rhodium aluminide (RhAl) (Pm-3m), suspended (100)-oriented film, 0.74 nm in thickness,, 5 atomic layers, both faces Al-terminated, 300 K, current along [010], by projection on atomic spheres; r2SCAN meta-GGA (remark: magnetic here, unlike the bulk, perhaps spuriously; functionals differ widely on its moments); layer-resolved ballistic conductance fraction (layer 1 from the top, Al plane) 8.6 %; layer-resolved ballistic conductance fraction (layer 2 from the top, Rh plane) 40.3 %; layer-resolved ballistic conductance fraction (layer 3 from the top, Al plane) 2.3 %
additional C atom in a-TaN, mean over cells, without zero-point energy; PBEsol on rescaled r²SCAN geometries (remark: not checked against measurements; a most stable site has a host atom moved to another place, and a lower one may have been missed; leaves out a cell with no converged saddle; for H in metallic glasses such barriers are mostly above the measured ones; a learned potential made the glass); diffusion energy barrier 3.61 eV
*IrO3 → *IrO2 + *O over Ir(111); RPBE//rev-vdW-DF2; energy barrier for the surface reaction from the adsorbed initial state 0.43 eV
Ta(NMe2)5 adsorbed on 4H-SiC(0001), with one OH on each top Si atom, coverage 1.02 per nm², intact; rev-vdW-DF2//r²SCAN+rVV10 (remark: not checked against measurements; an idealized termination); ΔE_ads (negative means binding) -0.68 eV
zincblende SiGe (F-43m), Ni_Si, an ordered alloy, net spin 2 μB at charge 0 and 1 μB at charge -1; DD-r²SCAN + one-dimensional multiphonon theory with HSE06 coupling (remark: the same atoms are lower as another defect; the spin is unsure; the carrier changes its orbital on the way; from an extrapolated curve; such values missed their lab check badly, and real capture can be far faster); electron-capture cross section of the 0 charge state at 300 K, direct multiphonon process 2.5e-19 cm²
substrate-free ZrO2 film with a thickness of 8 cation layers, cut parallel to the (101) plane of the polar Pca21 crystal, polar axis c, 1×2 cell, with 3 × (OH⁻ added on the positive face and H⁺ added on the negative face) per 74 Å² cell; one-shot HSE06 on r²SCAN+rVV10 orbitals and geometries (remark: this method missed its lab check; sensitive to the arrangement of H; the k-mesh can miss a band edge); ionisation energy from the bulk band edge (polarisation's positive face) 7.20 eV; ionisation energy I from bulk E_v at the surface with negative bound charge 6.28 eV
P in place of one Al atom in the top plane of the Al/Ir-terminated IrAl(110) surface; rev-vdW-DF2; vertical offset of P above the highest atoms of the clean substrate 0.01 Å; P displacement from the ideal lattice site 0.01 Å; P–Ir NN distance 2.51 Å; partial charge on P from Bader analysis -0.02 e; maximum atomic displacement d_max in the host 0.12 Å
a-InGaZnO4 model prepared by cooling at 270 K/ps, O atom (neighbours Ga at 1.89 Å (which has 4 O), Ga at 1.97 Å (4 O), In at 2.16 Å (4 O); 2.27 Å from the defect) at an O vacancy (charge +2; the missing O was bonded to 2 In and 1 Ga; nearest metals Ga at 2.1 Å, In at 2.4 Å, In at 2.8 Å, Ga at 3.5 Å and In at 3.8 Å); r2SCAN meta-GGA (remark: not checked against measurements; a learned potential made the glass; includes a lasting rearrangement of the glass; without the cell's charged background, about 0.2 eV higher per unit of positive charge; with the core hole its sign may differ); O 1s XPS binding energy shift (initial-state approximation) referenced to the mean of all O sites in the defect-free film 1.15 eV; change in the atom's initial-state O 1s binding energy on introducing the defect 0.92 eV
Br-atom loss on electron ionization of gaseous FeOBr (products: FeO⁺ + Br + 2 e⁻); B2GP-PLYP-D3(BJ)//ωB97X-D3(BJ) (remark: not checked against measurements); reaction threshold energy from thermochemistry at 0 K 12.00 eV
beta-silicon nitride, O_N–Va_N center, charge -1, Cs symmetry, atom: the defect's O, with 2 Si as neighbours; PBEsol at r²SCAN's lattice; Einstein wavenumber ν̃_E in the stiffest direction with the remaining atoms held fixed 830 cm⁻¹
CoSi (P213), C migration by the interstitial mechanism, at the highest saddle for diffusion in three dimensions, C next to 2 Co and 2 Si; r2SCAN meta-GGA; lower C vibrational frequency ħω normal to the jump path in a rigid host lattice 96 meV; higher vibrational energy ħω of C perpendicular to the migration path (host atoms fixed) 104 meV
gas-phase dissociation AlMe(OMe) → AlMe + OCH3; ωB97M-V//ωB97X-D3(BJ) (remark: not checked against measurements); bond dissociation energy at 0 K 3.19 eV
clean Mo(110), reaction C4H11OSi* + H2 → SiMe3(OMe) + H* at a full inhibitor layer of methoxytrimethylsilane (bound by SiMe3(OMe) → SiC4H11O* + ½ H2; 2.6 per nm²), 1.54 nm² cell, gas at 10 Pa; transition-state theory on optB88-vdW//r²SCAN+rVV10 (remark: r2SCAN+rVV10 missed its lab check on layers' densities and losses; a barrierless path may exist; a higher saddle may lie on the way; a lower path may exist; the adsorbed molecule has a nearly broken bond; the saddle covers only part of the step); log10 of the site-normalised net rate (s⁻¹) at 150 °C, parallel reactions not considered -6.5; log10 of the site-normalised net rate (s⁻¹) at 250 °C, parallel reactions not considered -2.7; log10 of the site-normalised net rate (s⁻¹) at 350 °C, parallel reactions not considered -0.2; log10 of the site-normalised net rate (s⁻¹) at 450 °C, parallel reactions not considered 0.5
gas-phase reaction Pt(iPrCp)2 → Pt(iPrCp) + iPrCp; a collision-limit estimate on r²SCAN-D4//PBE0-D3(BJ) (remark: not checked against measurements); log10 of an upper bound on the high-pressure rate constant in s⁻¹ at 200 °C -12.5; log10 of an upper bound on the high-pressure rate constant in s⁻¹ at 300 °C -6.4; log10 of an upper bound on the high-pressure rate constant in s⁻¹ at 400 °C -2.2
gas-phase reaction TaCl4(NiPr2) → TaHCl4 + iPrN=CMe2; ωB97M(2)//PBE0-D3(BJ) (remark: not checked against measurements); ΔH_rxn at 298 K 196.3 kJ/mol
gaseous IrCp(NH3), name: ammine(cyclopentadienyl)iridium; binary-encounter-Bethe (BEB) theory on Hartree-Fock orbitals with an ωB97M-V threshold (remark: not checked against measurements; Hartree-Fock's electronic state may differ from DFT's); total electron ionization cross section at 8 eV 1.06 Å²; total electron ionization cross section at 10 eV 2.48 Å²; total electron ionization cross section at 12 eV 4.26 Å²; total electron ionization cross section at 15 eV 6.82 Å²; total electron ionization cross section at 20 eV 11.1 Å²; total electron ionization cross section at 30 eV 17.2 Å²
am-SiO2 with a surface OH concentration of 4.1 per nm², C atom (in a molecule with no bond to the surface; bonded to O and Co; one of 6 alike) of intact adsorbed dicobalt hexacarbonyl tert-butylacetylene, coverage 0.69 per nm²; PBEsol ΔSCF on r²SCAN+rVV10 geometries (remark: not checked against measurements; one small patch, and a learned potential made the glass; the surface is metastable, as it has a lower form; less sure, as electrons probably drifted into a level that the hole pulls down); core-level C 1s binding-energy shift (relative to C bonded to O and Co in gaseous CCTBA) -0.52 eV
LaAlGe (I41md), r2SCAN structure; HSE06 + Boltzmann transport with a constant mean free path (remark: not checked against measurements; its Fermi surface is small, so slight doping could change this greatly; this method found a gap on its coarse mesh, which may be false); relative resistivity change in a transverse magnetic field (orbital effect, averaged over three axes, B times mean free path of 100 T nm) 14 %; relative resistivity change in a transverse magnetic field (orbital effect, averaged over three axes, B times mean free path of 1000 T nm) 380 %; orbital contribution to the longitudinal magnetoresistance at Bλ = 100 T nm, averaged over x, y and z 3.0 %; orbital contribution to the longitudinal magnetoresistance at Bλ = 1000 T nm, averaged over x, y and z 22 %
tetragonal (P42/nmc) Hf0.5Zr0.5O2 with Ga on 6.25% of the cation sites and compensating vacancies on 1.56% of the O sites, clamped to the polar phase's (111) plane at -3% biaxial strain, in its own lowest orientation, one quasi-random Hf15Zr15Ga2O63 cell; r2SCAN meta-GGA (remark: not checked against measurements; the tetragonal cell is distorted, and is tetragonal only on average); shortest cell edge in the pseudocubic setting 5.089 Å; intermediate axis length of the pseudocubic unit cell 5.097 Å; longest pseudocubic lattice constant 5.291 Å
bare molybdenum(110) versus amorphous SiO2, OH coverage 4.1 nm⁻², initial uptake of MoOCl4 after the inhibitor pyridine (100 Pa; a full layer wherever it stays), precursor at 10 Pa; transition-state theory on rev-vdW-DF2//r²SCAN+rVV10 (no better than guessing on published processes) (remark: this method missed its lab check on sticking probabilities; first steps on ideal surfaces, not a film's selectivity; one patch of a glass that a learned potential made; the slab has a lower form; this approach missed its lab check on selectivity; uptake on Mo(110) may be too high); base-10 logarithm of the uptake rate on Mo(110) relative to SiO2 at 250 °C 2.3; base-10 logarithm of the uptake rate on Mo(110) relative to SiO2 at 400 °C 2.9
bare TiN(100), bis(ethylcyclopentadienyl)ruthenium adsorbed on a full inhibitor layer of acetylacetone (enol) (bound by Hacac → C5H7O2* + ½ H2; 3.4 per nm²), less one molecule per cell,, 1.78 nm² cell, gas at 10 Pa; transition-state theory on optB88-vdW//r²SCAN+rVV10 (remark: not checked against measurements; its electronic state is in doubt; with estimated vibrations); log10(θ) at adsorption-desorption equilibrium for the intact molecule, 250 °C, reactions ignored -7.6
Cl-atom loss on electron ionization of gaseous CH2ClI (products: CH2I⁺ + Cl + 2 e⁻); CCSD(T)//ωB97X-D3(BJ); reaction threshold energy from thermochemistry at 0 K 11.57 eV
gallium phosphide (GaP) (F-43m), extrinsic (extra-plane) stacking fault on (111); LDA on r²SCAN geometries (remark: not checked against measurements); fault energy per unit area 35.7 mJ/m²
gas-phase dissociative electron attachment e⁻ + SnHEt → SnEt + H⁻; r²SCAN-D4//ωB97X-D3(BJ) (remark: not checked against measurements); reaction threshold energy from thermochemistry at 0 K 1.87 eV
CH3CHNCH3 adsorbed on the Ru (10-11) facet; rev-vdW-DF2; shortest interfacial C–Ru bond, adsorbate C to surface Ru 2.14 Å; shortest interfacial H–Ru bond, adsorbate H to surface Ru 1.93 Å; shortest interfacial N–Ru bond, adsorbate N to surface Ru 2.09 Å; maximum C-H bond length within the adsorbate 1.17 Å; length of the C–C bond in the adsorbed state 1.51 Å; maximum C-N bond length within the adsorbate 1.47 Å
Zr_Hf at the 180° domain wall on (100) in polar orthorhombic HfO2 (space group Pca2_1), with the tetragonal pattern kept and the polar layers in register, charge 0, defect at (0, 0, 0) of the non-polar parent's cell, one defect per 51 Å² of wall, wall moving with oxygen staying in its cation tetrahedron; HSE06 on r²SCAN+rVV10 geometries (remark: not checked against measurements; the fixed cell favours places midway through a step; depends on the cell's width); energy barrier for the DW to step through the point defect, easy direction of motion 0.294 eV; activation energy of the single wall step that crosses the defect, taken in the harder direction 0.294 eV; largest overall uphill energy for the domain wall to get past the defect, easier of the two directions 0.342 eV; E_a for domain-wall motion past the defect (overall, hard direction) 0.342 eV
Si2N2O in the amorphous state, reaction Si-O + NH3 → Si-NH2 + H-O of one molecule with one Si-O bond, at one 1.61 Å bond picked as typical, with the attacked Si bonded to 3 O and 1 N, and the leaving O to 2 Si at an angle of 122° to the bond; r²SCAN+rVV10 (remark: a learned potential made the glass; other bonds change too); zero-point energy correction to the pre-reaction complex energy (relative to the free gas and the empty glass) 0.18 eV
Si(100)-(2×1), with one H on each dimer atom, etch step (*Si)2(*SiH)GeH + F2(g) → (*Si)2GeHF + *SiHF (F2 breaking the Ge-Si dimer bond; Ge in place of the reacting Si atom), 1.18 nm² cell; RPBE//r²SCAN+rVV10 (remark: not checked against measurements); reaction energy ΔE_r from the isolated reactants to the product -6.11 eV; energy change of reaction from isolated reactants to product, best site found -6.25 eV
first transition state in the aqueous cleavage of the Si-Si bond of SiH2(SiH3)-SiH3 (a cluster model of silicon) by NH2O⁻, 3 further explicit waters, etchant at 1 mol/L, associative path; at this point: Si-O forms; B3LYP-D4/C-PCM; r(Si–Si_leaving) 2.341 Å; absolute value of the imaginary frequency 44 cm⁻¹; silicon–oxygen separation along the forming bond 2.406 Å; angle between the forming bond and the leaving-group bond 79 °
gas-phase dissociative electron attachment e⁻ + Hdmpd → CH3C(CH)CH3 + CH3CCH2⁻, parent molecule: 2,4-dimethyl-1,3-pentadiene; CCSD(T)//ωB97X-D3(BJ) (remark: not checked against measurements); reaction threshold energy from thermochemistry at 0 K 4.07 eV
gas-phase reaction Pt(CO)3(PEt3) → Pt(CO)2(PEt3) + CO; a collision-limit estimate on ωB97M-V//PBE0-D3(BJ) (remark: not checked against measurements; at the collision or kT/h limit); log10 of an upper bound on the high-pressure rate constant in s⁻¹ at 300 °C 13.1; log10 of an upper bound on the high-pressure rate constant in s⁻¹ at 400 °C 13.1
tetragonal polymorph of HfO2 (P42/nmc) with cerium replacing 6.25% of the host cations, clamped to the polar phase's (001) plane at +2% biaxial strain, in its own lowest orientation, one quasi-random Hf30Ce2O64 cell; r²SCAN+rVV10 (remark: the tetragonal cell is distorted, and is tetragonal only on average); effective coordination number around Ce 6.6; mean interatomic distance from Ce to its bonded neighbors 2.249 Å; effective coordination number around Hf 6.5; mean interatomic distance from Hf to its bonded neighbors 2.121 Å; effective coordination number around O 3.3; mean interatomic distance from O to its bonded neighbors 2.130 Å